DFT results

formula	symmetry	system	functional	remark	work function [eV]
FN$_5$Y$_6$(010) surface	C2/m, monoclinic	thickness t = 15.5 Å	r2SCAN+SOC	-	2.94
CaAuZn2	Cmcm	(010) surface, 9.9 Å film	r2SCAN+SOC	-	2.79
CuGaNiRh	-	slab cut parallel to the (110) plane, thickness ≈ 8 Å	r²SCAN	-	4.89
Pt$_2$ScZn(100) surface	I$\bar{4}$m2, tetragonal	thickness t = 7.6 Å	HSE	-	4.19
MoIr8	I4/mmm	(100) surface, 16.3 Å film	r2SCAN+SOC	-	4.83
Mg2PdAu8	C2/m	(110) surface, 3.9 Å film	GGA-PBEsol	-	4.66
La4PdAg3	P4/mmm	(110) surface, 10.6 Å film	GGA-PBEsol	-	2.83
Al$_2$NiRh(110) surface	Fm$\bar{3}$m, cubic	thickness t = 16.6 Å	r²SCAN	-	4.91
CoCuNi$_2$(11$\bar{2}$0) surface	R$\bar{3}$m, rhombohedral	thickness t = 4.9 Å	HSE	-	4.18
NiAs-type PdTe(10$\bar{1}$0) surface	-	thickness t = 14.4 Å	GGA-PBEsol	-	4.81
Ni$_2$Sn$_3$	-	slab cut parallel to the (0001) plane, around 11 angstroms thick, outermost nickel swapped out for gold	HSE12	-	4.20
MgPdRhSc(110) surface	F$\bar{4}$3m, cubic	thickness t = 4.5 Å	optB86b-vdW	doubtful	4.05
LaTe2S	Cmcm	sheet, 2 layers	r2SCAN+D4	doubtful	4.88
Ga$_2$Hf$_2$W(100) surface	P4/mbm, tetragonal	thickness t = 6.9 Å	GGA-PBEsol	-	3.84
Pd$_8$Te	-	slab cut parallel to the (110) plane, thickness ≈ 12 Å	r²SCAN	-	4.92
C$_2$Zr$_3$(11$\bar{2}$0) surface	R$\bar{3}$m, rhombohedral	thickness t = 8.3 Å	r²SCAN	-	2.99
La$_2$PPd$_6$(0001) surface	R$\bar{3}$m, rhombohedral	thickness t = 11.3 Å	r2SCAN+SOC	-	4.14
L12 Rh$_3$V(311) surface	-	thickness t = 5.7 Å	HSE	-	4.34
GeLaPt$_2$(100) surface	Pnma, orthorhombic	thickness t = 7.6 Å	HSE	-	4.53
CuHfSi$_2$(100) surface	P4/nmm, tetragonal	thickness t = 3.7 Å	r²SCAN	-	4.02
InMgPt(110) surface	F$\bar{4}$3m, cubic	thickness t = 6.7 Å	GGA-PBEsol	-	3.99
MoFe2Al	Fm-3m	(110) surface, 4.1 Å film	r²SCAN	not the ground state; doubtful	4.77
CoCu8	I4/mmm	(001) surface, 5.3 Å film	GGA-PBEsol	-	4.78
AgGa$_2$Rh$_2$(100) surface	P4/mbm, tetragonal	thickness t = 14.2 Å	HSE	-	4.32
FI$_2$La	-	substitutional Ba impurity at the La site (BaLa) in a sheet, 1/9 substitution	r2SCAN+rVV10	-	6.84
Ag$_2$BaIn$_2$(100) surface	P4/nmm, tetragonal	thickness t = 7.2 Å	WC	doubtful: the cells may differ in a second way, such as a distortion that only some of them made, so their differences needn't come from the stated change	2.90
Fe$_2$MnPt(100) surface	I4/mmm, tetragonal	thickness t = 3.6 Å	HSE	not the ground state	4.05
Rh2Au3Zn4	P-3m1	(10-10) surface, 7.4 Å film	r2SCAN+D3(BJ)+SOC	-	4.58
Rh3Ga	Pm-3m	(111) surface, 6.6 Å film	HSE	-	4.86
Ca$_4$NPd$_2$(100) surface	I4/mmm, tetragonal	thickness t = 7.0 Å	rev-vdW-DF2	-	3.02
MoPRh(010) surface	Pnma, orthorhombic	thickness t = 3.9 Å	HSE	-	4.44
GeLa$_6$Se$_5$(010) surface	C2/m, monoclinic	thickness t = 12.8 Å	r2SCAN+SOC	-	2.35